DFT results

According to DFT-r2SCAN, BAs (F-43m) (in shear on (111) along [1-10], other stresses relaxed) has a minimum eigenvalue of the acoustic tensor at 28% shear strain of 11.5 GPa.
At the DFT-r2SCAN level, NbAl3 (I4/mmm) (D022 structure, in tension along [111], other stresses relaxed) (remark: past the first instability in r2SCAN) shows a minimum eigenvalue of the acoustic tensor at 15% tensile strain of 22.6 GPa.
At the DFT-r2SCAN level, AlTi (P4/mmm) (L1₀ structure, [100] tensile loading, all other stress components relaxed) (remark: run without spin, though a magnetic state lies lower at the highest stress) shows a minimum eigenvalue of the acoustic tensor at 10% tensile strain of 13.7 GPa and a minimum eigenvalue of the acoustic tensor at 12.5% tensile strain of 12.7 GPa.